DFT results

compound & symmetry & system & theory & remark & result \\
\hline
Y2Si2O7 & P21/m & Sb_Si (site 1 of 2), 1 of 8 replaced & r2SCAN & - & cell length a 5.102 Å; unit-cell parameter b 8.139 Å; c-axis lattice parameter 7.314 Å; average bond length at the dopant site (4 nearest neighbors) 1.960 Å; ΔV_atom/V_atom 1.557 % \\
Ti2Nb2CN3 & P4/mmm & (110) surface, 6.5 Å film & r²SCAN+D3(BJ) & doubtful & electronic density of states near the Fermi level (within about 0.2 eV) 0.449 states/eV per atom \\
SrGa5 & P6/mmm & (11-20) surface, 9.1 Å film & HSE06 & - & calculated bandgap energy 0.00 eV \\
ZrNbZn6 & P4/mmm & Ag_Zn (next to 4 Nb and 8 Zn), 1 of 24 replaced & BEEF-vdW & - & substitutional energy 0.93 eV \\